At the DD-PBE0 on HSE06 geometries level, a substitutional Mn impurity at the Ge site in argutite (GeO$_2$) (charge 0, spin 3/2, about D2h symmetry, nucleus: O with 2 Ge at 1.88 Å and 1 Mn at 1.91 Å, 1.91 Å from the atom with the most spin, mean of 2 alike) shows a Fermi contact hyperfine coupling a$_{iso}$ of ¹⁷O of 2.72 MHz, an anisotropic part b of the ¹⁷O hyperfine interaction (A∥ = a$_{iso}$ + 2b) of 2.22 MHz, a ¹⁷O quadrupole coupling constant of 8.07 MHz and a spin density integrated over the atom's Voronoi cell of 0.000 electrons.

According to CCSD(T)//ωB97X-D3(BJ), the gas-phase dissociative ionization e⁻ + Zr(iPr)Cl$_3$ → ZrCl$_3$⁺ + iPr + 2 e⁻ (remark: not checked against measurements) has a thermodynamic threshold energy at 0 K of 10.63 eV.

According to r2SCAN meta-GGA, P diffusing interstitially in NbAl$_3$ in #139 (at the highest saddle for diffusion in three dimensions, P next to 4 Al and 2 Nb, host Al displaced off the lattice sites) has an energy ħω of the lower of the two P modes transverse to the diffusion path (frozen lattice) of 39 meV and a higher vibrational energy ħω of P perpendicular to the migration path (host atoms fixed) of 58 meV.

According to r2SCAN ΔSCF, an In atom (neighbours O at 2.10, 2.11, 2.15, 2.27 and 2.41 Å; H at 1.90 Å; nearest metal In at 3.17 Å; 1.9 Å from the defect) at an O vacancy holding one H (charge -1; as H on metal; the missing O was bonded to 2 In and 2 Zn; nearest metals In at 2.2 Å, In at 2.3 Å, Zn at 2.4 Å, Ga at 2.9 Å and Zn at 3.0 Å) in amorphous In-Ga-Zn oxide (In:Ga:Zn = 2:1:3) (remark: not checked against measurements; a learned potential made the glass; it may ionize in a larger cell; metals trap two of the electrons, and in HSE06 such forms are almost never as stable as charge +1; without the cell's charged background, about 0.2 eV higher per unit of positive charge) has an In 3d XPS binding energy shift vs. the mean over In atoms in the defect-free film of -0.34 eV.

According to DFT-LDA, monoclinic ZrO$_2$ (P21/c) containing Al dopants clustered on neighbouring sites at 12.5% of the cation sites, with vacancies on 3.12% of the O sites compensating their charge (stress-free, Zr28Al4O62 cell) (remark: not checked against measurements) has a mean high-frequency relative permittivity of 5.04.

At the r2SCAN on r2SCAN+rVV10 geometries level, a surface O atom (bonded to 4 La; 3.4 Å below the adsorbate-free surface's top heavy atom) beside reacted ClF3 (split into ClF2 (on La) and F (on La)) on hydroxylated (0001) slab of hexagonal La$_2$O$_3$ (OH coverage: 10.0 nm⁻²) (coverage 0.83 per nm²) (remark: one of several forms of this termination; the surface is metastable, as it has a lower form; other products may be lower; a little less sure, as it converged slowly) shows an O Bader charge (core-hole state, incl. hole charge) of -0.85 e.

At the rev-vdW-DF2//r2SCAN+rVV10 level, the etch step (*CH2)2(*O)SiF + HF(g) + H2O(g) → (*CH2)2SiF2 + *OH + H2O(g) (HF breaking the Si-O back bond, with H2O as the proton's relay; CH2 in place of two of the site's O neighbours) on α-cristobalite SiO$_2$(101) slab terminated by 4.9 single Si–OH groups per nm² of surface (1.63 nm² cell) (remark: not checked against measurements; a better way to the gas may need less) shows an E$_{des}$ of the gaseous product of 0.64 eV.

According to ωB97M-V/C-PCM//B3LYP-D4, the aqueous oxidation of the Si-C bond of Si(OSiH3)2(OH)-CH3 (a cluster model of a low-k organosilicate) by H2SO5 (3 further explicit waters, etchant at 1 mol/L, its parts already together, multistep oxidation) (remark: this method missed its lab check; probably too high, as this functional overestimates saddles with a long O-O bond) has a Gibbs energy of the second transition state relative to the separated reactants (C-O forms, Si-C breaks, O-O breaks and 2 H transfers, 25 °C) of 174.6 kJ/mol.